Computed values

ωB97X-D3(BJ) gives gaseous CrO2(NMe2)2⁺ (doublet, cation of: bis(dimethylamido)dioxochromium) a Hirshfeld charge q(Cr) of 0.74 e, a Hirshfeld (stockholder) charge of each O atom of -0.28 e, a net Hirshfeld charge of each dimethylamido group of 0.41 e, a Cr Hirshfeld spin population of -0.60, a Hirshfeld spin population per O atom of 0.04 and a Hirshfeld spin on each dimethylamide ligand of 0.76.